PW6B95-D3(BJ)//ωB97X-D3(BJ) gives the gas-phase ligand exchange Ta((CH3)3CN)(N(CH3)2)3 + SiH2Cl2 → Ta((CH3)3CN)(N(CH3)2)2Cl + SiH2ClN(CH3)2 (remark: not checked against measurements) a 298 K enthalpy of the transition structure for elementary step 1 of 2 on the singlet PES relative to infinitely separated reactants of -23.6 kJ/mol. PBE0-D3(BJ)//ωB97X-D3(BJ) predicts that the gas-phase ligand exchange Mo(CH2CHCH2)Cp(CO)2 + AlI3 → MoCpI(CO)2 + Al(CH2CHCH2)I2 (remark: not checked against measurements) has a 298 K enthalpy of the transition structure for elementary step 1 of 2 on the singlet PES relative to infinitely separated reactants of 32.6 kJ/mol. ωB97M-V//ωB97X-D3(BJ) gives the gas-phase ligand-exchange reaction WO(CH3)Cl3 + Al(CH3)3 → WO(CH3)2Cl2 + Al(CH3)2Cl (remark: not checked against measurements; DFT didn't confirm the whole path) a 298 K enthalpy of the transition structure for elementary step 2 of 2 on the singlet PES relative to infinitely separated reactants of -32.2 kJ/mol. r²SCAN-D4//ωB97X-D3(BJ) gives the gas-phase ligand-exchange reaction HfF4 + BBr3 → HfBrF3 + BBr2F (remark: not checked against measurements; part of the path wasn't followed, so the barrier may be higher) an enthalpy of the singlet transition state relative to the separated reactants at 298 K of -9.0 kJ/mol. PW6B95-D3(BJ)//ωB97X-D3(BJ) gives the homogeneous gas reaction in which RhCl3 oxidatively adds Si2H6 to afford Rh(SiH3)2Cl3 (remark: the same calculation in ωB97M-V missed its lab check on activation energies; a ground state's spin is unsure; one step's saddle wasn't found in DFT) an enthalpy change from the isolated reactants to the transition state of step 2 of 2 on the S = 1 surface at 298 K of -89.2 kJ/mol. PBE0-D3(BJ)//ωB97X-D3(BJ) gives the gas-phase ligand exchange PtH2(CH3)Cp + BH3 → PtH3Cp + BH2CH3 (remark: not checked against measurements; a lower saddle may exist; part of the path wasn't followed, so the barrier may be higher) an enthalpy of the singlet transition state relative to the separated reactants at 298 K of 50.5 kJ/mol. ωB97M-V//ωB97X-D3(BJ) predicts that the gas-phase ligand-exchange reaction MoOF4 + BCl3 → MoOClF3 + BCl2F (remark: not checked against measurements) has a 298 K enthalpy of the transition structure for elementary step 2 of 2 on the singlet PES relative to infinitely separated reactants of 9.5 kJ/mol. ωB97M-V//ωB97X-D3(BJ) gives the gas-phase reaction of Pt(CH3)2(cod) with SiH2Cl2 giving Pt(SiHCl2)(CH3)(cod) and CH4 (cod: 1,5-cyclooctadiene) (remark: not checked against measurements) a 298 K enthalpy of the transition structure for elementary step 2 of 2 on the singlet PES relative to infinitely separated reactants of 32.6 kJ/mol. ωB97M-V//ωB97X-D3(BJ) gives the gas-phase ligand exchange Ir(acac)(CO)2 + AlH(CH3)2 → IrH(CO)2 + Al(acac)(CH3)2 (acac: acetylacetonate) (remark: not checked against measurements; a lower saddle may exist) a 298 K enthalpy of the transition structure for elementary step 1 of 2 on the singlet PES relative to infinitely separated reactants of -61.4 kJ/mol.